| Compound | Space group | Case | observed | Functional | Remark | Result |
|---|---|---|---|---|---|---|
| La3Rh2In2Ga | Amm2 | - | - | DFT-PBEsol | - | ΔE_f -0.63 eV per atom |
| Ga2AlN2P | Imm2 | (100) surface, 10.2 Å film | - | PBEsol+D3(BJ) | - | ionisation energy 5.41 eV |
| TiTaCo2Al4 | P4mm | Zr-on-Ta substitution, 1 in every 4 substituted | - | rev-vdW-DF2 | doubtful: it includes the strain energy of another functional's geometry | substitutional energy -0.38 eV |
| LiSr2SiO4F | P21/m | Ga-on-Si substitution, 1 in every 4 substituted | - | r2SCANh | - | theoretical widest band gap in the vicinity of the Fermi level 4.729 eV; theoretical gap between the highest occupied and lowest unoccupied levels 1.222 eV; total spin moment m_s of the cell 1 μ_B; largest atomic spin magnetic moment 0.474 μ_B |
| ScTlGeCl6 | - | (11-20)-oriented slab, thickness t ≈ 10 Å (ordered-cell indices) | - | DFT-HSE06 | - | ionisation energy 7.17 eV |
| MnFe3Co | - | (010)-oriented slab, thickness t ≈ 8 Å (ordered-cell indices) | - | PBEsol+DMFT | - | largest persistent d-electron local moment in the paramagnet 3.276 μ_B; largest instantaneous d-shell magnetic moment 3.502 μ_B |
| HfTaSi2C4(11-20) surface | P3m1 | 4.9 Å slab | - | DFT-r2SCAN | - | avg. NN distance r_NN 1.920 Å; z_max − z_min of the slab's atomic positions 3.601 Å; shortest interatomic distance 1.809 Å |
| ScCuSnS3 | P21/m | Hg-on-Cu substitution, 1 in every 6 substituted | - | r2SCAN+SOC | doubtful: it includes the strain energy of another functional's geometry | substitutional energy 2.09 eV |
| BaCaGe | Pnma | Mg substituting for Ca, 1 in 8 | - | DFT-PBEsol | - | substitutional energy 0.34 eV |
| Zr3RuO | Cmcm | - | - | DFT-PBEsol | without LO-TO splitting | ω_max(Γ) 407 cm-1 |
| Ti2MnFe(110) surface | P4/mmm | 6.2 Å slab | - | PBEsol+DMFT | - | largest persistent d-electron local moment in the paramagnet 1.899 μ_B; largest instantaneous d-shell magnetic moment 2.612 μ_B; quasi-particle mass in units of the bare band mass 2.379 |
| Ga2Te3Se2 | C2/m | - | - | rVV10 | - | compression modulus 22 GPa |
| TiO2-II | - | Cu-on-Ti substitution, 25% Cu doping | - | PBEsol+SOC | - | total spin moment m_s of the cell 0.935 μ_B; largest atomic spin magnetic moment 0.379 μ_B; largest orbital moment magnitude on any atom 0.025 μ_B |
| Mn4VPtC2 | Immm | - | - | DFT-r2SCAN | - | near-Fermi-level density of states (DOS, window half-width ≈ 0.4 eV) 0.975 states/eV per atom; arithmetic mean of the Voigt and Reuss shear moduli 159.0 GPa; aggregate Young's modulus Y (VRH) 407.6 GPa; Poisson's ratio (Hill) 0.282; polycrystalline longitudinal sound velocity 7.183 km s⁻¹; polycrystalline shear wave velocity 3.957 km s⁻¹ |
| SnSTe | R3m | Hf-on-Sn substitution (3-fold site), 1 in every 8 substituted | - | DFT-r2SCAN | - | substitutional energy -2.83 eV |
| Na4Ag2ICl5 | C2/m | - | - | DFT-PBEsol | - | one-third of the trace of the high-frequency dielectric tensor 3.578; zero-frequency electronic refractive index (directional average) 1.892 |
| AgCl(100) surface | P42/mnm | 7.1 Å slab | AgCl (Fm-3m): ionisation energy 6 eV (photoemission threshold) | DFT (LDA) | - | ionisation energy 6.24 eV |
| Ta2V3Mo | R-3m | neutral N interstitial, 24-atom cell, from the pure elements | - | DFT-HSE06 | doubtful: it includes the strain energy of another functional's geometry | energy of formation -0.71 eV |
| θ-Al2O3 | - | Re-on-Al substitution (4-fold site), 1 in every 12 substituted | - | r2SCAN+D3(BJ)-ATM | - | total spin moment m_s of the cell 2 μ_B; largest atomic spin magnetic moment 1.085 μ_B |
| MgInAl(100) surface | P4/nmm | 10.8 Å slab | - | DFT (LDA) | - | work function Φ 4.06 eV |
| Ag5In2Sn | Pmmm | - | - | DFT-PBEsol | - | near-Fermi-level density of states (DOS, window half-width ≈ 0.4 eV) 0.332 states/eV per atom |
| MoVS3Se | Cm | - | - | r2SCAN+D3(BJ)+SOC | - | volume 18.1 Å³ per atom |
| BeP2(001) surface | P41212 | 4.2 Å slab | - | HSEsol | - | conduction band minimum below the vacuum level 3.85 eV |
| Co2PdNi2(10-11) surface | R-3m | 4.4 Å slab | - | EAM (force field) | - | surface energy per unit area 1.94 J m⁻² |